DFT results

LiNiN (No. 187)
functional: DFT-r2SCAN
theoretical density: 3.48 g/cm^3
cohesive energy Ec: 3.75 eV atom⁻¹

Cs₂RhOCl₅ (No. 63)
functional: r2SCAN+rVV10
theoretical density: 3.80 g/cm^3
energy relative to competing phases: 65 meV/atom
cohesive energy Ec: 3.33 eV atom⁻¹

LiCr₂As₃ (No. 193)
functional: DFT-PBE
theoretical density: 5.57 g/cm^3
energy relative to competing phases: 63 meV/atom
cohesive energy Ec: 3.36 eV atom⁻¹
DOS(EF): 0.47 per eV per atom

LaScS3 (Pnma)
functional: r2SCAN+rVV10
theoretical density: 4.11 g/cm^3
energy relative to competing phases: -25 meV/atom
cohesive energy Ec: 5.95 eV atom⁻¹

Mg₂Au₅ (No. 12)
functional: DFT-r2SCAN
theoretical density: 14.15 g/cm^3
energy relative to competing phases: 1 meV/atom
cohesive energy Ec: 3.37 eV atom⁻¹
DOS(EF): 0.24 per eV per atom

NaVMo₂O₈ (No. 3)
functional: r2SCAN+U
theoretical density: 4.79 g/cm^3
energy relative to competing phases: 36 meV/atom

RbRuCl6 (R-3)
functional: r2SCAN+rVV10
theoretical density: 3.25 g/cm^3
energy relative to competing phases: 11 meV/atom
cohesive energy Ec: 3.09 eV atom⁻¹

MgSiF₆ (magnesium hexafluorosilicate) (No. 225)
functional: DFT-r2SCAN
theoretical density: 2.82 g/cm^3
energy relative to competing phases: 9 meV/atom
cohesive energy Ec: 5.06 eV atom⁻¹

CoMn₂S₂Br₂ (No. 115)
functional: r2SCAN+rVV10
theoretical density: 3.94 g/cm^3
cohesive energy Ec: 3.93 eV atom⁻¹

Lu₃Al₅C₆ (No. 156)
functional: r2SCAN+D3
theoretical density: 6.95 g/cm^3
energy relative to competing phases: 21 meV/atom
DOS(EF): 0.024 per eV per atom

bcc iron
functional: DFT-r2SCAN
theoretical density: 7.88 g/cm^3
energy relative to competing phases: 0 meV/atom
cohesive energy Ec: 4.66 eV atom⁻¹
DOS(EF): 0.73 per eV per atom
observed: density = 7.9 g/cm³ (99.95% pure), cohesive energy = 418 kJ/mol, or 4.33 eV per atom (bcc)

NbOF₃ (niobium oxytrifluoride) (No. 79)
functional: r2SCAN+rVV10
theoretical density: 4.11 g/cm^3
energy relative to competing phases: 32 meV/atom
cohesive energy Ec: 5.71 eV atom⁻¹